C at the asymmetric 82° grain boundary (-1 3 -2)/(-1 0 1) in C54 TiSi2, lowest arrangement found, 4.97 solute atoms per nm², with a the shortest axis and c the longest
functional: RPBE
remark: not checked against measurements
segregation energy from its most stable site in bulk TiSi2 (negative if bound) (mean per solute atom): -1.30 eV